{"compound": "[Bi(C2O4)2(H2O)3]⁻ dissolved in water", "system": "distorted pentagonal bipyramidal, singlet, ligand bound by 4 carboxyl O; ligand, in any protonation state: oxalate", "method": "ωB97M-V/SMD//B3LYP-D4 with no outer waters", "intrinsic atomic orbital charge on Bi [e]": 1.79, "mean intrinsic atomic orbital charge per oxalate ligand [e]": -1.53, "mean intrinsic atomic orbital charge per water ligand [e]": 0.09, "intrinsic atomic orbital charge on the most positive H [e]": 0.424}